Calculated properties

With r2SCAN, we obtain for the (0 0 1) facet of BaSrMgSi₂ [No. 38] a surface energy per unit area of 0.25 J/m2.
Calculations on the (1 1 1) facet of BaSrPdBi [No. 216] with r²SCAN+rVV10 yield a surface energy per unit area of 0.46 J/m2.
With r2SCAN, we obtain for the (0 0 1) facet of LiMo₂Ni₇ [No. 12] (nonmagnetic calculation) a surface energy per unit area of 0.90 J/m2.
With r2SCAN, we obtain for the (1 1 4) facet of D023 zirconium trialuminide [No. 139] a surface energy per unit area of 1.50 J/m2.
Calculations on the (3 3 1) facet of Heusler YPd₂Pb [No. 225] with r2SCAN yield a surface energy per unit area of 1.13 J/m2.
With r²SCAN+rVV10, we obtain for the (0 0 1) facet of Ba₄Ge₄H [No. 59] a surface energy per unit area of 0.50 J/m2.
Calculations on the (001) surface of LiBeP [P4/nmm] with r²SCAN+rVV10 yield a surface energy per unit area of 0.55 J/m2.
Calculations on the (0 0 1) facet of ZrPd₂ [No. 139] with r2SCAN yield a surface energy per unit area of 1.71 J/m2.
Calculations on the (1 1 0) facet of TiTc [No. 221] with PBE yield a surface energy per unit area of 2.45 J/m2.
Calculations on the (1 0 0) facet of dysprosium(III) sulfide [No. 62] with r2SCAN yield a surface energy per unit area of 0.69 J/m2.
With PBE, we obtain for the (0001) facet of CsAu₃Sn₄ [No. 164] (alternative termination) a surface energy per unit area of 0.38 J/m2.
Calculations on the (20-23) surface of BaCuBi [P63/mmc] with r²SCAN+rVV10 yield a surface energy per unit area of 0.80 J/m2.
Calculations on the (310) surface of Sc3BBi [Pm-3m] with r²SCAN+rVV10 yield a surface energy per unit area of 1.56 J/m2.
Calculations on the (100) surface of Ca2Pd2Cd [P4/mbm] (another cut) with r²SCAN+rVV10 yield a surface energy per unit area of 1.05 J/m2.
With r2SCAN, we obtain for the (1 0 2) facet of Rh₂CdGe [No. 123] a surface energy per unit area of 1.28 J/m2.
Calculations on the (100) surface of AcPt2Si2 [P4/nmm] with r2SCAN yield a surface energy per unit area of 1.16 J/m2.
Calculations on the (10-11) surface of LaCuSi [P63/mmc] with r2SCAN yield a surface energy per unit area of 1.34 J/m2.
Calculations on the (213̄0) facet of Ba₃YTe₂Se₃ [No. 193] with r²SCAN+rVV10 yield a surface energy per unit area of 0.59 J/m2.
Calculations on the (0001) facet of MgAl₃C₃ [No. 194] with r2SCAN yield a surface energy per unit area of 1.37 J/m2.
With r2SCAN, we obtain for the (001) surface of AcPd2Al [Cmcm] a surface energy per unit area of 0.85 J/m2.
With r²SCAN+rVV10, we obtain for the (0001) facet of lead bromide [No. 164] a surface energy per unit area of 0.09 J/m2.
With r2SCAN, we obtain for the (1 0 7) facet of Mg₃Pd₂Au₂ [No. 139] a surface energy per unit area of 1.12 J/m2.
Calculations on the (100) surface of Ba3BiO [Pm-3m] with PBE yield a surface energy per unit area of 0.30 J/m2.
With PBE, we obtain for the (1 1 0) facet of Zr₂Ir [No. 140] a surface energy per unit area of 1.80 J/m2.